Calculated properties

| Compound | System | Functional | Remark | Energy of the saddle point relative to the starting site, without zero-point energy [eV] |
|---|---|---|---|---|
| P penetration into C49-TiSi2 through its Si-terminated (021) surface | axes a < c < b, 1.2 P atoms/nm², from its most stable site up to 2.37 Å deep to that 2.37 to 4.73 Å deep | BEEF-vdW on rescaled rev-vdW-DF2 geometries | not checked against measurements; the real surface would probably be partly covered by its own adatoms; a host atom moved far off its site; metastable, as a structure with a displaced host atom lies over 1 eV lower; the saddle leads to a state with a displaced host atom; not the effective barrier, as the route passes a lower minimum that would trap the atom | 1.99 |
| inward diffusion of F at the Al-terminated gamma-TiAl(110) surface | indices of the four-atom cell, the most weakly bound atom of an adsorbed layer of 4.4 F atoms/nm² (3 per cell), with the others left on the surface, from its most stable site up to 2.15 Å deep to that 2.15 to 5 Å deep | rev-vdW-DF2 | not checked against measurements; not the effective barrier, as the route passes a lower minimum that would trap the atom | 0.54 |